Calculated properties

compound  system  functional  remark  ⁶⁷Zn C_Q [MHz]
a-InGaZnO4  Zn atom (bonded to 4 O; 3.97 Å from the defect) at an O vacancy holding two H (charge 0; as two H on metals; the missing O was bonded to 1 In, 1 Ga and 1 Zn; nearest metals Ga at 1.9 Å, Zn at 2.3 Å, In at 2.5 Å, Ga at 2.8 Å and Ga at 3.1 Å)  HSE06 on r2SCAN geometries  such values missed their lab check; a learned potential made the glass; includes a lasting rearrangement of the glass  23.1